{"formula": "Ta2Co", "sg": "I4/mcm", "case": "Li substituting for Co, 1 in 8", "xc": "hybrid DFT (HSE06)", "substitutional energy [eV]": 2.11}
{"formula": "CaPt3B", "sg": "P-6m2, No. 187", "case": "Ga-on-B substitution, 1 in 6", "xc": "DFT (r2SCAN)", "substitutional energy [eV]": -0.14}
{"formula": "ZrTa2Si2", "sg": "P4/mbm, No. 127", "case": "Ti-on-Zr substitution, 1 in 6", "xc": "SCAN+rVV10", "remark": "doubtful: it includes the strain energy of another functional's geometry", "substitutional energy [eV]": -0.06}
{"formula": "3R-copper indium oxide", "case": "Ir-on-Cu substitution, 1 in 13", "xc": "r²SCAN+D3(BJ)-ATM", "substitutional energy [eV]": 2.68}
{"formula": "TiOBr", "sg": "Pmmn", "case": "Se substituting for Br, 1 in 8", "xc": "DFT-LDA", "remark": "doubtful: it includes the strain energy of another functional's geometry", "substitutional energy [eV]": 1.44}
{"formula": "Hf2PdZnGe2", "sg": "Pmc2_1, No. 26", "case": "Al-on-Zn substitution, 1 in 4", "xc": "SOGGA", "substitutional energy [eV]": -0.24}
{"formula": "La5Ag", "sg": "P4/mmm, No. 123", "case": "Cd-on-Ag substitution, 1 in 4", "xc": "OFR2", "remark": "doubtful: it includes the strain energy of another functional's geometry", "substitutional energy [eV]": -0.15}
{"formula": "Ni13Au3", "sg": "Amm2", "case": "Pt substituting for Au (next to 2 Au and 10 Ni), 1 in 6", "xc": "DFT (r2SCAN)", "remark": "doubtful: it includes the strain energy of another functional's geometry", "substitutional energy [eV]": -0.80}
{"formula": "Nb3Co8Pt", "sg": "P3m1", "case": "Mo substituting for Nb (next to 12 Co, 1 Nb and 3 Pt), 1 in 9", "xc": "PET-OMat-S (machine-learned potential)", "remark": "not the ground state", "substitutional energy [eV]": 0.92}
{"formula": "magnesium metavanadate", "sg": "C2/m, No. 12", "case": "H-on-O substitution (2-fold site), 1 in 36", "xc": "N12", "remark": "doubtful: it includes the strain energy of another functional's geometry", "substitutional energy [eV]": 3.82}
{"formula": "TiTa5Al2C4", "sg": "P3m1", "case": "Ge substituting for Al (next to 6 Al and 6 Ta), 1 in 8", "xc": "r²SCAN+rVV10", "substitutional energy [eV]": 0.52}
{"formula": "SrMgInAl2", "sg": "Imm2, No. 44", "case": "Ca-on-Sr substitution, 1 in 9", "xc": "hybrid DFT (HSE06)", "remark": "doubtful: it includes the strain energy of another functional's geometry", "substitutional energy [eV]": 0.25}